Calculated properties

Crystal	System	Theory	Remark	Energy of molecular adsorption, with negative values meaning bound [eV]
OH-terminated amorphous SiO2 (4.1 OH nm⁻²)	bis(ethylcyclopentadienyl)ruthenium adsorbed on a full inhibitor layer of 1,2,4-triazole (bound by triazole + OH* → C2H2N3* + H2O; 3.4 per nm²), 1.45 nm² of surface per supercell	HSE06-D3(BJ)//r2SCAN+rVV10	not checked against measurements; one patch of a glass that a learned potential made; the slab has a lower form	-0.83